ωB97M-V/SMD//B3LYP-D4 with no outer waters run on [MnCl4]2- in aqueous media, tetrahedral, sextet finished: WBO(Mn–Cl) = 0.31